Computed values

| compound | space group | system | observed | method | remark | calculated VBM–CBM gap [eV] |
|---|---|---|---|---|---|---|
| tetragonal TaMnNiRh | I-4m2, No. 119 | on the lattice of TaMnIrRh | - | HSE06 hybrid DFT | doubtful: it relaxed to a cell whose proportions differ from the given one's by over 8% | 0.0 |
| CPb3 | Pmmn | - | - | DFT (PBEsol) | - | 0.0 |
| cubic CaMnF6 | Fm-3m, No. 225 | - | - | HSE06 hybrid DFT | - | 5.4 |
| tetragonal MgK2SnS4 | P-42m, No. 111 | on the lattice of MgAg2SnS4 | - | OFR2 | - | 1.8 |
| B4NP2As | Pmm2 | at 3 GPa | - | HSE06+D3(BJ) | - | 0.0 |
| monoclinic FeCo4Ni8 | C2/m, No. 12 | at 8 GPa | - | HSE06 hybrid DFT | - | 0.0 |
| orthorhombic Ti3VN4 | Cmmm, No. 65 | - | - | r2SCAN meta-GGA | - | 0.0 |
| trigonal Ba3SrNb2O9 | P-3m1, No. 164 | - | - | B3PW91 | - | 4.8 |
| cubic AuSbAs | P213, No. 198 | at 1 GPa | - | HSE12s | - | 0.0 |
| orthorhombic InYTe2 | Cccm, No. 66 | - | - | DFT (PBEsol) | - | 0.0 |
| CsCl-type calcium selenide | - | - | CaSe (NaCl type, Fm-3m): band gap = 3.85 eV (single crystal, 2 K, indirect, X conduction band to Gamma valence band) | DFT (PBEsol) | - | 0.6 |
| rhombohedral BaBi2HfO6 | R3, No. 146 | - | - | DFT-LDA | - | 2.9 |
| LaP2 | Fm-3m | - | - | rSCAN | - | 0.0 |
| triclinic C16H11IO | P1, No. 1 | - | - | GLLB-SC | - | 3.2 |
| orthorhombic PbCa3S4 | Cmmm, No. 65 | - | - | WC | - | 2.2 |
| BaCr3O4 | Cmmm | - | - | DFT (PBEsol) | not the ground state | 0.0 |